We ran r2SCAN on K4Sr4PtTi3Ru4O24 (P-43m) and found that its ΔHf is -2.2 eV atom⁻¹. We ran r2SCAN on Na14LaTcSi4O20 (I-4) and found that its ΔHf is -2.3 eV atom⁻¹. When Br3F5 (Cm) is calculated with r2SCAN+rVV10, the ΔHf is -0.8 eV atom⁻¹. When AgZrNS (Pmmn) is calculated with r2SCAN, the ΔHf is -1.2 eV atom⁻¹. When SrO2 (C2) is calculated with r2SCAN, the ΔHf is -1.9 eV atom⁻¹. In experiments on SrO2 (I4/mmm), the formation enthalpy is -153.6 kcal/mol, or -2.22 eV/atom (298 K). We ran PBEsol on Li4Co4RuSi (P2/m) and found that its ΔHf is 0.1 eV atom⁻¹. When In2NbO3 (P1) is calculated with r2SCAN, the ΔHf is -1.9 eV atom⁻¹. When Mg2Fe2SnRu2O12 (C2/m) is calculated with r2SCAN, the ΔHf is -1.6 eV atom⁻¹. When Fe5O8 (P4_32_12) is calculated with HSE06, the ΔHf is -1.6 eV atom⁻¹. We ran r2SCAN+U on chromium trifluoride (R-3c) and found that its ΔHf is -2.9 eV atom⁻¹. In the lab, CrF3 (hexagonal, R-3c) shows a formation enthalpy of -1159 kJ/mol (298 K). We ran r2SCAN on Pb2ScOsO6 (Ima2) and found that its ΔHf is -1.8 eV atom⁻¹. We ran r2SCAN on SrRu2Si (P2_1/m) and found that its ΔHf is -0.4 eV atom⁻¹. When Zn2O(CN2) (Pmn21) is calculated with r2SCAN+rVV10, the ΔHf is -0.6 eV atom⁻¹. We ran r2SCAN+rVV10 on CuNiFeKrS4 (P-1) and found that its ΔHf is -0.4 eV atom⁻¹. We ran HSE06 on Li25MnO13 (C2/m) and found that its ΔHf is -1.8 eV atom⁻¹. When Cu3O4 (Pm-3n) is calculated with r2SCAN, the ΔHf is -0.5 eV atom⁻¹. We ran r2SCAN on SrCu2RhN3 (Pm) and found that its ΔHf is -0.1 eV atom⁻¹. When La2Pd2S5 (P42/m) is calculated with r2SCAN+rVV10, the ΔHf is -1.6 eV atom⁻¹. We ran r2SCAN on Ti11MnO4 (P6_3/mmc) and found that its ΔHf is -1.4 eV atom⁻¹. When TlAgBiF6 (Cmmm) is calculated with r2SCAN, the ΔHf is -2.1 eV atom⁻¹. When Cu2PF (P-1) is calculated with r2SCAN+rVV10, the ΔHf is -0.8 eV atom⁻¹. When beryllium nitride (Pnma) is calculated with r2SCAN, the ΔHf is -0.9 eV atom⁻¹. As measured, Be3N2 (Ia-3) has a formation enthalpy of -135 kcal/mol (from heat of explosion of lead azide-metal powder mixtures, explosion calorimetry). When Sn2GeAs4 (P-1) is calculated with r2SCAN+rVV10, the ΔHf is 0.0 eV atom⁻¹. We ran r2SCAN on MgReO3 (R3c) and found that its ΔHf is -2.1 eV atom⁻¹. When SrCoSc2S6 (Pnma) is calculated with r2SCAN, the ΔHf is -1.6 eV atom⁻¹. We ran r2SCAN+U on ZrTi2O6 (Pnma) and found that its ΔHf is -3.5 eV atom⁻¹. We ran r2SCAN on ordered Sn0.8Si0.2 (P-6m2) and found that its ΔHf is 0.1 eV atom⁻¹. When LaMg3N3 (P-31m) is calculated with r2SCAN, the ΔHf is -0.9 eV atom⁻¹. We ran r2SCAN on TiW3Si2 (Fdd2) and found that its ΔHf is -0.3 eV atom⁻¹. We ran r2SCAN on LiGdHfO4 (C2/m) and found that its ΔHf is -3.4 eV atom⁻¹. We ran r2SCAN on In4C3H10SF12 (Cm) and found that its ΔHf is -1.6 eV atom⁻¹. When Ga2TaTe5 (P2_1/c) is calculated with r2SCAN+rVV10, the ΔHf is -0.4 eV atom⁻¹.